1. indium phosphide (InP), H_i–V_In, charge -2, C3v symmetry: PBEsol at r²SCAN's lattice defect bond length d_H-P from a single-k-point calculation in the 64-site supercell 1.439 angstrom